Crystal  Symmetry  Case  Functional  Remark  Result  expt.
monoclinic zirconium tin platinum sulfide Zr₂SnPtS₈  No. 12  -  GFN1-xTB (tight binding)  -  E_rel (reference: C2/m ordering, 67% unlike pairs) 0.032 meV atom⁻¹  -
tetragonal Pd₂GeSi₂  No. 139  -  DFT (PBEsol)  -  average volume per atom 16.0 Å³/atom  -
trigonal zirconium tungsten nitride ZrW₅N₆  No. 162  +0.5% uniaxial strain along [1-100]  DFT (PBE)  -  D(E) averaged from about 0.4 eV below to about 0.4 eV above EF 0.435 states/eV per atom; total energy per atom referenced to zero strain 0.309 meV atom⁻¹; σ (uniaxial, tension positive) 1.952 GPa  -
CdZnTe2  P3m1  -  DFT (r2SCAN)  -  average volume per atom 31.8 Å³/atom  -
orthorhombic calcium manganese germanide Ca₄Mn₅Ge₆  No. 36  -  DFT (PBE)  -  E_form -0.23 eV/atom  -
ferroelectric LiTaO3  R3c  +1.5% uniaxial strain along [11-20]  DFT (PBEsol)  -  total energy per atom referenced to zero strain 1.498 meV atom⁻¹; σ (uniaxial, tension positive) 3.068 GPa  -
NaLaSn2O6  Imm2  -  DFT (r2SCAN)  -  me* 0.40 m0  -
ThGa2  I41/amd  +0.8% biaxial strain in the (001) plane  MACE-MPA-0 (machine-learned potential)  -  total energy per atom referenced to zero strain 1.763 meV atom⁻¹; mean in-plane normal stress in the tension-positive convention 1.557 GPa  -
monoclinic Co-Cu-Al compound CoCuAl₅  No. 8  -1.2% uniaxial strain along [010]  MACE-MPA-0 (machine-learned potential)  -  total energy per atom referenced to zero strain 0.973 meV atom⁻¹; σ (uniaxial, tension positive) -1.875 GPa  -
w-AlN  -  -3% uniaxial strain along [11-20]  PBE+D3(BJ)  doubtful: it includes the strain energy of another functional's geometry  total energy per atom referenced to zero strain 6.339 meV atom⁻¹  -
rhombohedral Ru₆GeSi  No. 166  -  DFT (PBEsol)  -  lattice parameter a 4.238 Å; c-axis length 20.84 Å; mass density 10.87 g cm⁻³; mean nearest-neighbour (NN) spacing 2.469 Å  -
cubic lanthanum arsenide LaAs  No. 216  -  SevenNet-0 (machine-learned potential)  -  modulus of rigidity (Hill average) 8.88 GPa; isotropic Young's modulus in the Voigt–Reuss–Hill (VRH) scheme 25.20 GPa; ΔE relative to the B1 phase 467.3 meV atom⁻¹  -
fcc Cu  -  -  PBE+D3  -  D(E) averaged from about 0.2 eV below to about 0.2 eV above EF 0.296 states/eV per atom; average Fermi velocity 10.94 10⁵ m/s  -
trigonal Fe-Ni compound FeNi₅  No. 164  +1.2% uniaxial strain along [0001]  DFT (PBE)  -  lattice parameter a 2.489 Å; c-axis length 12.40 Å; mass density 8.717 g cm⁻³; mean nearest-neighbour (NN) spacing 2.489 Å; minimum first-shell coordination distance d_min of Fe 2.489 Å; longest Fe–neighbour distance in the first coordination sphere 2.524 Å  -
rhombohedral scandium ruthenium nickel oxide ScRuNi₂O₆  No. 146  -  DFT (PBEsol)  not the ground state  magnetization M 0.27 μB per atom  -
orthorhombic Ta-Co-Al compound Ta₄CoAl₇  No. 44  -  DFT (PBE)  -  D(E) averaged from about 0.4 eV below to about 0.4 eV above EF 0.531 states/eV per atom; spin polarization near the Fermi level -0.30 %; largest on-site spin moment 0.540 Bohr magnetons  -
trigonal Cd₂SeTe  No. 156  -  DFT (PBE)  -  lowest q = 0 optical phonon frequency ν_opt (minus sign if imaginary) 29.96 cm-1  -
trigonal Cd₃HgS₂Se₂  No. 156  -  DFT (PBEsol)  -  calculated direct band gap 0.184 eV  -
Si4GeSn3  Cm  +2.4% biaxial strain in the (001) plane  DFT-LDA  -  D(E) averaged from about 0.2 eV below to about 0.2 eV above EF 0.051 states/eV per atom  -
rhombohedral gallium aluminum oxide GaAl₃O₆  No. 146  +2.4% biaxial strain in the (0001) plane  DFT (PBE)  -  me* 0.34 m0  -
defect chalcopyrite Ga₂HgSe₄  -  -0.75% uniaxial strain along [001]  MS2  -  calculated direct band gap 1.365 eV  unstrained Ga2HgSe4 (thiogallate, I-4): smallest direct gap 1.95 eV (300 K, optical)
tetragonal cobalt zirconium silicide Co₂ZrSi₂  No. 139  -  SevenNet-l3i5 (machine-learned potential)  -  average volume per atom 13.6 Å³/atom  -
Nb₂SSe₃  -  two-dimensional crystal, on the lattice of Re2SSe3  DFT (PBEsol)  -  D(E) averaged from about 0.2 eV below to about 0.2 eV above EF 0.935 states/eV per atom  -
trigonal PtSSe  No. 156  P3m1 order with 40% unlike pairs  DFT (r2SCAN)  -  D(E) averaged from about 0.4 eV below to about 0.4 eV above EF 0.160 states/eV per atom  -
antifluorite Li₂Te  No. 225  -  DFT (PBEsol)  -  lowest q = 0 optical phonon frequency ν_opt (minus sign if imaginary) 260.8 cm-1; average high-frequency dielectric constant 5.078; static refractive index n(0) averaged over directions 2.253; optical anisotropy Δn (ne − no) 0.000  -
Ga2TeSe  P-3m1  +1% biaxial strain in the (0001) plane  PBE+D3(BJ)  -  total energy per atom referenced to zero strain 1.407 meV atom⁻¹; mean in-plane normal stress in the tension-positive convention 0.915 GPa  -
monoclinic MoNbS₂Se₂  No. 6  -  DFT (r2SCAN)  -  calculated band-gap energy 0.00 eV  -
rhombohedral copper scandium tin oxide CuScSn₂O₆  No. 146  -  DFT-LDA  -  calculated band-gap energy 0.00 eV  -
rhombohedral AlGa₃P₃As  No. 160  -4.5% biaxial strain in the (11-20) plane  DFT (PBEsol)  -  average volume per atom 19.6 Å³/atom  -
monoclinic vanadium platinum telluride VPt₃Te₈  No. 10  -  DFT (PBE)  -  magnetization M 0.17 μB per atom  -
VNi4As2  P42/mnm  -  DFT (PBE)  -  average volume per atom 12.9 Å³/atom  -
trigonal MoWSeTe₃  No. 156  -  rev-vdW-DF2  -  average volume per atom 24.1 Å³/atom  -